Computed values

1. SiCl on Si-terminated tetragonal WSi₂(112) with 12.9 preadsorbed O atoms per nm², in-plane cell area 1.24 nm²: rev-vdW-DF2 (remark: the surface itself rearranges; the layer rearranges into a higher form than its reference, and a lower one may exist; an adsorbed state may be short-lived; may include a further rebuilding of the surface) shortest bond from adsorbate Si to surface Si 2.37 Å, shortest bond from adsorbate Si to surface W 2.56 Å, Si-Cl bond length within the adsorbate 2.06 Å